Simulation summary

Crystal	Space group	Case	Method	Remark	Result
HfSi(210) surface reaction SiH2* → SiH* + H* (Si-terminated slab, cell edges b < c < a)	-	-	RPBE//rev-vdW-DF2	not checked against measurements	reaction energy (each species adsorbed separately) 0.38 eV
reaction Al(N(CH3)2)2* → Al(N(CH3)2)* + N(CH3)2* on Al-terminated Al3Ti(110)	-	-	r2SCAN+rVV10//rev-vdW-DF2	this method puts whole depositions too far uphill	reaction energy (each species adsorbed separately) 0.65 eV
gas-phase reaction Se(NEtMe)2 → Se(NEtMe) + NEtMe	-	-	a collision-limit estimate on CCSD(T)//PBE0-D3(BJ)	not checked against measurements	log10 of an upper bound on the high-pressure rate constant in s⁻¹ (200 °C) 0.6; log10 of an upper bound on the high-pressure rate constant in s⁻¹ (300 °C) 4.1; log10 of an upper bound on the high-pressure rate constant in s⁻¹ (400 °C) 6.5
OH-terminated amorphous HfO2 (6.7 OH nm⁻²)	-	reaction [C6H5S]* + HfCl4 → Cl* + [C6H5S]HfCl3 at a full inhibitor layer of benzenethiol (bound by PhSH + OH* → C6H5S* + H2O; 4.2 per nm²), less one molecule per cell,, 1.19 nm² periodic slab, gas held at 10 Pa	transition-state theory on ωB97M-V//r2SCAN+rVV10	not checked against measurements; from a constrained structure, not a true saddle; one patch of a glass that a learned potential made; the products lie above the transition state; with estimated vibrations	Arrhenius activation energy of the reaction from the adsorbed state (250 °C) 0.87 eV; log10 of the rate constant of the reaction from the adsorbed state in s⁻¹ (250 °C) 4.7; log10 of the reaction probability per collision (250 °C) -0.4
AlSb	F-43m	interstitial W	DD-RSH-CAM	a lower state may be missing; a less sure level; this method missed its lab check on levels	emission width at 300 K (electron capture at charge +1) 0.21 eV
F on O's site in amorphous In-Ga oxide (In:Ga = 1:5)	-	at an O site originally bonded to Ga at 1.87 Å, Ga at 1.94 Å, In at 2.16 Å, Fermi level at the conduction band minimum, against ½F2 and ½O2	HISS	a learned potential made the glass; not checked against measurements; one site in one model	formation energy (charge +1) 0.22 eV; formation energy (charge -1) -0.71 eV
gaseous TaOBr	-	name: bromooxotantalum	ωB97M-V//ωB97X-D3(BJ)	the singlet is spin-contaminated, so the true gap may differ much; a ground state's spin is unsure	electronic energy of the singlet relative to the triplet -0.04 eV
Σ43 (335)[1-10] symmetric tilt grain boundary in CsCl-type RuAl	-	-	DFT (PBEsol)	not checked against measurements; may depend on the cell's size	grain boundary energy 1.390 J/m²
Al2Sc intermetallic	#227	randomly distributed substitutional Al on Sc sites, 5.9 defects per 100 lattice sites, i.e. 18% of the Sc sublattice	DFT (PBEsol)	-	root-mean-square displacement of the atoms from their lattice sites 0.05 Å; largest principal strain against the perfect crystal at equal volume (in any cell, uncertain by up to 2 points) 0.3 %
unimolecular decomposition of SiF2ClBr(g) to SiF2Cl(g) and Br(g)	-	-	r2SCAN-D4//ωB97X-D3(BJ)	not checked against measurements	bond dissociation energy at 0 K 4.07 eV
Cu2O(100) with 5.6 bridging OH/nm² (model of native copper oxide)	-	reaction H2 → H* + H*, 1.43 nm² periodic slab, gas held at 10 Pa	transition-state theory on optB88-vdW//r2SCAN+rVV10	r2SCAN+rVV10 missed its lab check on barriers; a higher saddle may lie on the way; a lower path may exist; the product can fall back, so it assumes a further step that takes 1 s; with estimated vibrations	log10 of the net rate per site in s⁻¹, ignoring competing reactions (150 °C) -14.7; log10 of the net rate per site in s⁻¹, ignoring competing reactions (250 °C) -13.7; log10 of the net rate per site in s⁻¹, ignoring competing reactions (350 °C) -13.4; log10 of the net rate per site in s⁻¹, ignoring competing reactions (450 °C) -13.2
bare Ru(0001) surface	-	(1-ethyl-1,4-cyclohexadiene)(ethylbenzene)ruthenium adsorbed on a full inhibitor layer of pyridine (bound by pyridine → pyridine*; 2.5 per nm²), 1.57 nm² periodic slab, gas held at 10 Pa	transition-state theory on r2SCAN+rVV10	not checked against measurements; with estimated vibrations	log10 of the equilibrium fractional coverage by the intact molecule, ignoring reactions (250 °C) -5.9
amorphous Si3N4 surface with 4.3 NH2 nm⁻² and 4.3 NH nm⁻²	-	reaction [C5H7O2]* + TiCl4 → Cl* + [C5H7O2]TiCl3 at a full inhibitor layer of acetylacetone (enol) (bound by Hacac + NH2* → C5H7O2* + NH3; 3.4 per nm²), less one molecule per cell,, 1.16 nm² periodic slab, gas held at 10 Pa	transition-state theory on HSE06-D3(BJ)//r2SCAN+rVV10	not checked against measurements; its edge-sharing tetrahedra may be unusually reactive; one patch of a glass that a learned potential made; the slab has a lower form; with estimated vibrations	log10 of the rate constant of the reaction from the adsorbed state in s⁻¹ (250 °C) -13.8
bare amorphous InGaZnO4	-	C atom (in CH3; bonded to 3 H, and to 2 Zn of the surface) of the adsorbed product of the step AlMe2* → AlMe* + Me* (earlier: AlMe3 monomer dissociates at its bond to Me), coverage 0.86 per nm²	PBEsol ΔSCF on r2SCAN+rVV10 geometries	its lab check passed, but had no case like this; one small patch, and a learned potential made the glass; the product may have lower forms	core-level C 1s binding energy (from the vacuum level of the adsorbate-free surface, calibrated to one measured line) 290.08 eV
BaTaSe3	P63/mmc	r2SCAN structure	r2SCAN with spin–orbit coupling	without dispersion, so weakly bound layers or chains may lie too far apart	product ρλ of resistivity and mean free path (constant mean free path, along a) 86.8 ×10⁻¹⁶ Ω m²; product ρλ of resistivity and mean free path (constant mean free path, along c) 29.2 ×10⁻¹⁶ Ω m²; product ρλ of resistivity and mean free path (constant mean free path, from the conductivity's mean over directions) 52.3 ×10⁻¹⁶ Ω m²
amorphous ternary oxide containing indium and zinc in a mole ratio of 1 to 1	-	Zn atom (bonded to 4 O; 3.97 Å from the defect) at interstitial H (charge -1; as H on metal; nearest metals In at 2.0 Å, In at 2.0 Å, Zn at 2.8 Å, In at 2.9 Å and In at 3.8 Å)	r2SCAN meta-GGA	such values missed their lab check; a learned potential made the glass; usually not the lowest form at this charge; the sign means little, as η is near 1	quadrupole coupling C_Q of ⁶⁷Zn 21.1 MHz; field-gradient asymmetry η 0.98
pristine Rh(111)	-	surface Rh atom (bonded to 9 Rh, and to I of the adsorbate; level with the adsorbate-free surface's top heavy atom; one of 6 alike) beside reacted SiH2I2 (split into SiH (on Rh), H (on Rh) and 2 × I (on Rh)), adsorption density 1.01 nm⁻²	r2SCAN+rVV10	other products may be lower	shortest bond length Rh-Rh 2.62 Å; longest bond length Rh-Rh 2.77 Å; bond length Rh-I (to the adsorbate) 2.66 Å
bare Ru(0001) versus amorphous HfO2 with 6.7 OH per nm²	-	initial uptake of MoO2Cl2 after the inhibitor (dimethylamino)trimethylsilane (100 Pa; a full layer wherever it stays), precursor at 10 Pa	transition-state theory on optB88-vdW//r2SCAN+rVV10 (no better than guessing on published processes)	r2SCAN+rVV10 missed its lab check on sticking probabilities; first steps on ideal surfaces, not a film's selectivity; one patch of a glass that a learned potential made; this approach missed its lab check on selectivity; uptake on Ru(0001) is rough	log10 of the uptake rate on Ru(0001) over that on HfO2 (250 °C) 2.2
alpha-quartz silica	#154	Sb_Si center, charge 0, spin 1/2, about C1 symmetry, nucleus: Sb with 4 O at 1.90 to 1.99 Å, part of the defect and with the most spin	HSE06 hybrid DFT	the isotropic part lacks core polarization	isotropic ¹²¹Sb hyperfine coupling a 9805 MHz; axial ¹²¹Sb hyperfine coupling b (A∥ = a + 2b) 141 MHz
a-In–Ga–Zn–O with cation ratio In:Ga:Zn = 1:3:6	-	O atom (bonded to 1 In and 2 Ga; 3.48 Å from the defect) at an O vacancy (charge 0; the missing O was bonded to 2 In, 1 Ga and 1 Zn; nearest metals Zn at 1.8 Å, In at 1.8 Å, Ga at 2.3 Å, In at 2.6 Å and Zn at 3.3 Å)	r2SCAN meta-GGA	not checked against measurements; a learned potential made the glass; it may ionize in a larger cell; with the core hole its sign may differ	initial-state O 1s binding-energy shift (relative to its element's mean in the defect-free film) -0.01 eV; initial-state O 1s binding-energy shift (relative to the same atom without the defect) 0.01 eV
zincblende Si0.5Ge0.5	#216	Ga_Si center, ordered alloy, lowest-energy configuration for each charge state	DD-r2SCAN	not checked against measurements	relaxation volume (charge -1, Fermi level at the valence band top) 3.1 Å³; relaxation volume (charge -1, Fermi level at the conduction band bottom) 5.7 Å³; slope of the formation energy with tensile biaxial strain in the (001) plane (charge -1, Fermi level at the valence band top) -22 meV/%; slope of the formation energy with tensile strain under uniaxial stress along [110] (charge -1, Fermi level at the valence band top) -10 meV/%
porous OSG low-k dielectric (SiCOH) with Si:CH3 = 3:2 (represented by Si27C18O45H54)	-	one He atom, at the minimum-energy site of one simulation cell, centre 2.83 Å from the closest atom of the guest-free glass, closest contact He···H = 2.83 Å	r2SCAN on r2SCAN+rVV10 geometries	not checked against measurements; the glass is a bond-switching model	solution energy (from the free gas, negative if bound) 0.01 eV
bare TiN(100) slab	-	reaction Mo(MeCp)(CO)2(NO) → O* + C8H7MoNO2* (Mo(MeCp)(CO)2(NO) = dicarbonyl(methylcyclopentadienyl)(nitrosyl)molybdenum), in-plane cell area 1.16 nm²	r2SCAN+rVV10	not checked against measurements	reaction energy (from the separated reactants to the adsorbed products, with the surface annealed) -4.46 eV
a-In–Ga–Zn–O with cation ratio In:Ga:Zn = 3:2:1	-	Ga atom (bonded to 4 O; 3.37 Å from the defect) at an O vacancy (charge +2; the missing O was bonded to 2 In and 1 Ga; nearest metals In at 2.2 Å, Ga at 2.3 Å, In at 2.6 Å, In at 3.0 Å and Ga at 3.4 Å)	LAK on r2SCAN geometries	such values missed their lab check; a learned potential made the glass	quadrupole coupling C_Q of ⁷¹Ga 16.1 MHz